{"formula": "the aqueous cleavage of the Si-O bond of SiF3-OSi(OH)3 (a cluster model of SiO2) by water (helped by ethylenediamine)", "case": "3 further explicit waters, etchant at 1 mol/L, associative path", "xc": "ωB97M-V/SMD//B3LYP-D4", "remark": "this method missed its lab check", "Gibbs energy of activation at 25 °C taken as the largest increase from the reactants or any preceding minimum [kJ/mol]": 38.9, "log10 of the reaction rate per bond in 1/s from the Eyring equation at 25 °C with 1 M etchant": 6.0}
{"formula": "aqueous reaction between the HF2⁻ anion and SiH3-H that breaks the Si–H bond", "case": "3 extra explicit H2O, [etchant] = 1 M, associative pathway", "xc": "PBE0-D3(BJ)/SMD//B3LYP-D4", "remark": "this method missed its lab check", "Gibbs energy of activation at 25 °C taken as the largest increase from the reactants or any preceding minimum [kJ/mol]": 70.2, "log10 of the reaction rate per bond in 1/s from the Eyring equation at 25 °C with 1 M etchant": 0.5}
{"formula": "acidic hydrolysis of SiH3-Cl with H3O⁺ in aqueous solution (Si–Cl bond scission)", "case": "3 extra explicit H2O, [etchant] = 1 M, associative pathway", "xc": "PBE0-D3(BJ)/SMD//B3LYP-D4", "remark": "this method missed its lab check; probably too high, as the hydronium must stay beside the bond", "Gibbs energy of activation at 25 °C taken as the largest increase from the reactants or any preceding minimum [kJ/mol]": 60.3, "log10 of the reaction rate per bond in 1/s from the Eyring equation at 25 °C with 1 M etchant": 2.2}
{"formula": "the aqueous cleavage of the Si-N bond of Si(OH)3-N(SiH3)2 (a cluster model of silicon nitride) by HF with H3O⁺", "case": "3 further explicit waters, etchant at 1 mol/L, its parts already together, associative path", "xc": "r2SCAN-D4/SMD//B3LYP-D4", "remark": "this method missed its lab check; ωB97M-V's Si-N barriers are far below those from measured etch rates", "Gibbs energy of activation at 25 °C taken as the largest increase from the reactants or any preceding minimum [kJ/mol]": 56.9, "log10 k (Eyring, per bond, k in s⁻¹, 25 °C, 1 M preassociated etchant)": 2.8}
{"formula": "aqueous cleavage of the Si-O bond of Si((CH2)3NH2)(OH)2-OSiH3 (a cluster model of a low-k film or a silane's monolayer) by HF with H3O⁺", "case": "microsolvated by 3 additional H2O, c(preassociated etchant) = 1 mol/L, associative path", "xc": "LC-ωPBE-D3(BJ)/SMD//B3LYP-D4", "remark": "this method missed its lab check", "Gibbs energy of activation at 25 °C taken as the largest increase from the reactants or any preceding minimum [kJ/mol]": 46.1, "log10 k (Eyring, per bond, k in s⁻¹, 25 °C, 1 M preassociated etchant)": 4.7}
{"formula": "aqueous cleavage of the Ge-Ge bond of Ge(OH)2-Ge on an edge of a ten-atom cage cut from germanium and capped with H, as on a (100) face (a cluster model of germanium) by HF", "case": "3 extra explicit H2O, [etchant] = 1 M, associative pathway", "xc": "PBE0-D3(BJ)/SMD//B3LYP-D4", "remark": "this method missed its lab check; ωB97M-V's barriers for Ge and SiGe are far above those from measured etch rates", "Gibbs energy of activation at 25 °C taken as the largest increase from the reactants or any preceding minimum [kJ/mol]": 120.9, "log10 of the reaction rate per bond in 1/s from the Eyring equation at 25 °C with 1 M etchant": -8.4}
{"formula": "the aqueous cleavage of the Si-H bond of SiH2(SiH3)-H (a cluster model of silicon) by HF", "case": "3 further explicit waters, etchant at 1 mol/L, direct path with no adduct", "xc": "ωB97M-V/C-PCM//B3LYP-D4", "remark": "this method missed its lab check", "Gibbs energy of activation at 25 °C taken as the largest increase from the reactants or any preceding minimum [kJ/mol]": 96.3, "log10 of the reaction rate per bond in 1/s from the Eyring equation at 25 °C with 1 M etchant": -4.1}
{"formula": "cleavage of the Ge–O bond by aqueous F⁻ in the Ge(OH)3-OGeH3 cluster model of GeO2", "case": "associative alternative to the lowest reaction path identified, at 1 M etchant with 3 more explicit waters", "xc": "LC-ωPBE-D3(BJ)/SMD//B3LYP-D4", "remark": "this method missed its lab check", "Gibbs energy of activation at 25 °C taken as the largest increase from the reactants or any preceding minimum [kJ/mol]": 81.5}
{"formula": "borosilicate glass (BSG) wet-etch step in which aqueous OH⁻ cleaves the B–O bond of the model cluster [B(OH)2F-OSiH3]⁻", "case": "reactants plus 3 explicit H2O, etchant conc. 1 M, dissociative mechanism", "xc": "PBE0-D3(BJ)/SMD//B3LYP-D4", "remark": "this method missed its lab check; continuum solvation is poor at so high a charge", "Gibbs energy of activation at 25 °C taken as the largest increase from the reactants or any preceding minimum [kJ/mol]": 74.2, "log10 of the reaction rate per bond in 1/s from the Eyring equation at 25 °C with 1 M etchant": -0.2}
{"formula": "wet-etch step in which HF in water breaks the Si-O bond of the SiO2 cluster model Si(OH)3-OSiH3", "case": "1 further explicit water, etchant at 1 mol/L, associative path", "xc": "DLPNO-CCSD(T)/CBS//B3LYP-D4 plus ωB97M-V/SMD solvation", "remark": "this method missed its lab check", "Gibbs energy of activation at 25 °C taken as the largest increase from the reactants or any preceding minimum [kJ/mol]": 82.2, "log10 of the reaction rate per bond in 1/s from the Eyring equation at 25 °C with 1 M etchant": -1.6}
{"formula": "scission by HF(aq) with CH3COOH(aq) of the Si–N bond in the SiF3-N(SiH3)2 cluster model of SiN_x", "case": "microsolvated by 3 additional H2O, c(preassociated etchant) = 1 mol/L, associative path", "xc": "LC-ωPBE-D3(BJ)/SMD//B3LYP-D4", "remark": "this method missed its lab check; ωB97M-V's Si-N barriers are far below those from measured etch rates", "activation free energy at 25 °C (largest rise from the reactants or any earlier minimum, on or off the pathway) [kJ/mol]": 35.6, "log10 k (Eyring, per bond, k in s⁻¹, 25 °C, 1 M preassociated etchant)": 6.6}
{"formula": "aqueous Si(OH)3-OSiH3 + OH⁻ reaction (Si–O cleavage, SiO2 cluster model)", "case": "1 further explicit water, etchant at 1 mol/L, associative path", "xc": "ωB97M-V/C-PCM//B3LYP-D4", "remark": "this method missed its lab check; with so few waters the separated reactants lie too high, so the etchant seems too reactive", "Gibbs energy of activation at 25 °C taken as the largest increase from the reactants or any preceding minimum [kJ/mol]": 41.7, "log10 of the reaction rate per bond in 1/s from the Eyring equation at 25 °C with 1 M etchant": 5.5}
{"formula": "aqueous SiF3-SnH3 + HF2⁻ reaction (Si–Sn cleavage, SiGeSn cluster model)", "case": "associative alternative to the lowest reaction path identified, at 1 M etchant with 3 more explicit waters", "xc": "PBE0-D3(BJ)/SMD//B3LYP-D4", "remark": "this method missed its lab check; rough, as a constrained structure stands in for a saddle", "Gibbs energy of activation at 25 °C taken as the largest increase from the reactants or any preceding minimum [kJ/mol]": 28.1}
{"formula": "HF-induced splitting of the Si–N bond in a water-solvated silicon nitride cluster (SiF3-N(SiH3)2)", "case": "3 extra explicit H2O, [etchant] = 1 M, associative pathway", "xc": "ωB97M-V/SMD//B3LYP-D4", "remark": "this method missed its lab check; ωB97M-V's Si-N barriers are far below those from measured etch rates", "Gibbs energy of activation at 25 °C taken as the largest increase from the reactants or any preceding minimum [kJ/mol]": 34.0, "log10 of the reaction rate per bond in 1/s from the Eyring equation at 25 °C with 1 M etchant": 6.8, "dilute-limit log k at 25 °C (k = second-order Eyring rate constant per bond in M⁻¹ s⁻¹)": 6.8}
{"formula": "aqueous oxidation of the Si-Si bond of Si(SiH3)(NH2)(OH)-SiH3 (a cluster model of silicon with nitrogen) by HO2⁻", "case": "explicit solvation by 3 extra waters, 1 molar etchant, oxidation in more than one elementary step", "xc": "ωB97M-V/C-PCM//B3LYP-D4", "remark": "this method missed its lab check", "Gibbs energy of activation at 25 °C taken as the largest increase from the reactants or any preceding minimum [kJ/mol]": 24.2, "log10 of the reaction rate per bond in 1/s from the Eyring equation at 25 °C with 1 M etchant": 8.6}
{"formula": "wet-etch step in which H3PO4 in water breaks the Ga-P bond of the GaP cluster model GaCl2(H2O)-PH2", "case": "3 additional explicit water molecules, 1 M etchant, alternative to the lowest pathway found, incoming group binds to the metal first", "xc": "LC-ωPBE-D3(BJ)/SMD//B3LYP-D4", "remark": "this method missed its lab check; the metal has fewer neighbors than in many solids, so may react far more easily than its film; the metal may hold too few waters; ωB97M-V's barriers on metals are below measured ones", "Gibbs energy of activation at 25 °C taken as the largest increase from the reactants or any preceding minimum [kJ/mol]": 37.0}
{"formula": "cleavage of the Ge–Si bond by aqueous F⁻ in the Ge(SiH3)(OH)2-SiH3 cluster model of SiGe", "case": "explicit solvation by 2 further H2O, 1 mol dm⁻³ etchant, direct mechanism involving no adduct, as an alternative to the lowest route found", "xc": "ωB97M-V/C-PCM//B3LYP-D4", "remark": "this method missed its lab check; rough, as a constrained structure stands in for a saddle; ωB97M-V's barriers for Ge and SiGe are far above those from measured etch rates", "Gibbs energy of activation at 25 °C taken as the largest increase from the reactants or any preceding minimum [kJ/mol]": 98.5}
{"formula": "the aqueous cleavage of the Si-O bond of SiH(OSiH3)2-OSiH3 (a cluster model of hydrogen silsesquioxane) by F⁻", "case": "3 further explicit waters, etchant at 1 mol/L, associative path", "xc": "ωB97M-V/SMD//B3LYP-D4", "remark": "this method missed its lab check", "Gibbs energy of activation at 25 °C taken as the largest increase from the reactants or any preceding minimum [kJ/mol]": 67.3, "log10 of the reaction rate per bond in 1/s from the Eyring equation at 25 °C with 1 M etchant": 1.0, "dilute-limit log k at 25 °C (k = second-order Eyring rate constant per bond in M⁻¹ s⁻¹)": 1.0}
{"formula": "Si-Si dimer bond cleavage step of silicon etching by aqueous OH⁻ (modeled at Si(OH)-Si in a cage of nine Si atoms cut from Si(100) and capped with H)", "case": "explicit solvation by 3 extra waters, 1 molar etchant, direct channel, not via an adduct", "xc": "ωB97M-V/C-PCM//B3LYP-D4", "remark": "this method missed its lab check; a lower path may exist", "Gibbs energy of activation at 25 °C taken as the largest increase from the reactants or any preceding minimum [kJ/mol]": 64.1, "log10 of the reaction rate per bond in 1/s from the Eyring equation at 25 °C with 1 M etchant": 1.6}
{"formula": "the aqueous cleavage of the Ga-N bond of Ga(OH)2(H2O)-NHGa(OH)2(H2O) (a cluster model of GaN) by HCl", "case": "3 further explicit waters, etchant at 1 mol/L, its parts already together, a path on which the metal first binds the new group", "xc": "PBE0-D3(BJ)/SMD//B3LYP-D4", "remark": "this method missed its lab check; the metal has fewer neighbors than in many solids, so may react far more easily than its film; the metal may hold too few waters; ωB97M-V's barriers on metals are below measured ones; forms with a further bridge, which can be much lower, were left out", "Gibbs energy of activation at 25 °C taken as the largest increase from the reactants or any preceding minimum [kJ/mol]": 60.7, "log10 k (Eyring, per bond, k in s⁻¹, 25 °C, 1 M preassociated etchant)": 2.2}
{"formula": "Si–O bond-breaking reaction with two HF in aqueous etching of SiO2, modeled by the Si(OSiH3)3-OH cluster", "case": "microsolvated by 3 additional H2O, c(preassociated etchant) = 1 mol/L, associative path", "xc": "LC-ωPBE-D3(BJ)/SMD//B3LYP-D4", "remark": "this method missed its lab check", "Gibbs energy of activation at 25 °C taken as the largest increase from the reactants or any preceding minimum [kJ/mol]": 71.0, "log10 k (Eyring, per bond, k in s⁻¹, 25 °C, 1 M preassociated etchant)": 0.3}
{"formula": "Ge-H cleavage in Ge(GeH3)(OH)2-H by F⁻ (Ge cluster model, aqueous)", "case": "associative alternative to the lowest reaction path identified, at 1 M etchant with 3 more explicit waters", "xc": "ωB97M-V/SMD//B3LYP-D4", "remark": "this method missed its lab check; ωB97M-V's barriers for Ge and SiGe are far above those from measured etch rates", "Gibbs energy of activation at 25 °C taken as the largest increase from the reactants or any preceding minimum [kJ/mol]": 149.9}
{"formula": "the aqueous cleavage of the Si-O bond of Si(OSiH3)2(OH)-OSiH3 (a cluster model of SiO2) by water (helped by F⁻)", "case": "3 further explicit waters, etchant at 1 mol/L, an alternative to the lowest path found, associative path", "xc": "r2SCAN-D4/SMD//B3LYP-D4", "remark": "this method missed its lab check", "Gibbs energy of activation at 25 °C taken as the largest increase from the reactants or any preceding minimum [kJ/mol]": 72.7}
{"formula": "cleavage of the B–O bond in the [BF(OH)2-OH]⁻ anion by aqueous HF", "case": "explicit solvation by 3 further H2O, 1 mol dm⁻³ etchant, direct mechanism involving no adduct, as an alternative to the lowest route found", "xc": "r2SCAN-D4/SMD//B3LYP-D4", "remark": "this method missed its lab check", "Gibbs energy of activation at 25 °C taken as the largest increase from the reactants or any preceding minimum [kJ/mol]": 64.2}
{"formula": "oxidation of the Ge-Si bond in the SiGe cluster model GeF3-SiH3 by aqueous peracetic acid", "case": "pathway other than the lowest located, oxidation via two or more elementary steps, 3 additional waters treated explicitly, 1 molar etchant", "xc": "LC-ωPBE-D3(BJ)/SMD//B3LYP-D4", "remark": "this method missed its lab check; rough, as a constrained structure stands in for a saddle; ωB97M-V's barriers for Ge and SiGe are far above those from measured etch rates", "Gibbs energy of activation at 25 °C taken as the largest increase from the reactants or any preceding minimum [kJ/mol]": 87.4}
{"formula": "acidic Si–O hydrolysis (cluster: Si(OH)2F-OSi(OH)3, model for: SiO2, etchant: aq. H3O⁺)", "case": "3 extra explicit H2O, [etchant] = 1 M, associative pathway", "xc": "LC-ωPBE-D3(BJ)/SMD//B3LYP-D4", "remark": "this method missed its lab check; probably too high, as the hydronium must stay beside the bond", "Gibbs energy of activation at 25 °C taken as the largest increase from the reactants or any preceding minimum [kJ/mol]": 79.0, "log10 of the reaction rate per bond in 1/s from the Eyring equation at 25 °C with 1 M etchant": -1.0}
{"formula": "Si-O bond breaking by H2O, with assistance from H3PO4, in the water-solvated Si(OSiH3)(OH)F-OSiH3 cluster model of SiO2", "case": "3 extra explicit H2O, [etchant] = 1 M, associative pathway", "xc": "r2SCAN-D4/SMD//B3LYP-D4", "remark": "this method missed its lab check", "Gibbs energy of activation at 25 °C taken as the largest increase from the reactants or any preceding minimum [kJ/mol]": 59.3, "log10 of the reaction rate per bond in 1/s from the Eyring equation at 25 °C with 1 M etchant": 2.4}
{"formula": "aqueous GaF2(H2O)-OGa(OH)2(H2O) + H2O2 reaction (Ga–O cleaved, etchant O–O bond preserved, Ga2O3 cluster model)", "case": "3 additional explicit water molecules, 1 M etchant, pathway in which the metal first binds the incoming group", "xc": "ωB97M-V/SMD//B3LYP-D4", "remark": "this method missed its lab check; the metal has fewer neighbors than in many solids, so may react far more easily than its film; the metal may hold too few waters; ωB97M-V's barriers on metals are below measured ones; forms with a further bridge, which can be much lower, were left out", "Gibbs energy of activation at 25 °C taken as the largest increase from the reactants or any preceding minimum [kJ/mol]": 48.7, "log10 of the reaction rate per bond in 1/s from the Eyring equation at 25 °C with 1 M etchant": 4.3}
{"formula": "aqueous cleavage of the Si-O bond of Si(OH)-O at a corner of the prism Si6O9, on the edge between its two triangles, whose other corners bear H (a cluster model of SiO2) by OH⁻", "case": "3 extra explicit H2O, [etchant] = 1 M, associative pathway", "xc": "ωB97M-V/SMD//B3LYP-D4", "remark": "this method missed its lab check", "Gibbs energy of activation at 25 °C taken as the largest increase from the reactants or any preceding minimum [kJ/mol]": 67.2, "log10 of the reaction rate per bond in 1/s from the Eyring equation at 25 °C with 1 M etchant": 1.0, "dilute-limit log k at 25 °C (k = second-order Eyring rate constant per bond in M⁻¹ s⁻¹)": 6.3}
{"formula": "Si–H oxidation in Si(GeH3)2(SiH3)–H (SiGe cluster model) by H2O2(aq)", "case": "etchant conc. 1 M, 3 added explicit waters, alternate to the lowest path located, single-step oxidation mechanism", "xc": "ωB97M-V/SMD//B3LYP-D4", "remark": "this method missed its lab check; probably too high, as this functional overestimates saddles with a long O-O bond", "Gibbs energy of activation at 25 °C taken as the largest increase from the reactants or any preceding minimum [kJ/mol]": 178.5}
{"formula": "Si–O bond cleavage in Si(OH)3-OSi(OH)3 (a cluster model of SiO2) by aqueous F⁻ in the presence of NH4⁺", "case": "microsolvated by 3 additional H2O, c(preassociated etchant) = 1 mol/L, associative path", "xc": "ωB97M-V/C-PCM//B3LYP-D4", "remark": "this method missed its lab check", "Gibbs energy of activation at 25 °C taken as the largest increase from the reactants or any preceding minimum [kJ/mol]": 49.9, "log10 k (Eyring, per bond, k in s⁻¹, 25 °C, 1 M preassociated etchant)": 4.1}
{"formula": "acetic acid-assisted cleavage of the Si-Si bond in the Si model cluster Si(OH)3-SiH3 by HF in water", "case": "microsolvated by 3 additional H2O, c(preassociated etchant) = 1 mol/L, associative path", "xc": "ωB97M-V/SMD//B3LYP-D4", "remark": "this method missed its lab check", "Gibbs energy of activation at 25 °C taken as the largest increase from the reactants or any preceding minimum [kJ/mol]": 68.1, "log10 k (Eyring, per bond, k in s⁻¹, 25 °C, 1 M preassociated etchant)": 0.9}